Compound; Symmetry; System; Method; Result
Pd12PtZn3; P4/mmm; -; r²SCAN; "V_zz(Pt) -6.70 ×10²¹ V/m²; Pt quadrupolar asymmetry parameter η_Q 0.00"
BaAu2GeSe2S2; C2; -; r²SCAN+rVV10; Ge quadrupolar asymmetry parameter η_Q 0.61
calcium orthostannate (Ca2SnO4); Pbam; Sb at the Sn position (Sb_Sn); r²SCAN with HSE06 band edges; no. of unpaired e⁻ (charge -1) 0.00
Sr3SnAs4; Pnma; O at the As position (O_As), Wyckoff 4c, x = 0.18, y = 0.25, z = 0.79; HSE06; "charge-state transition level (+/−) referenced to the VBM 0.66 eV; charge-state transition level (+/−) under the CBM 0.49 eV"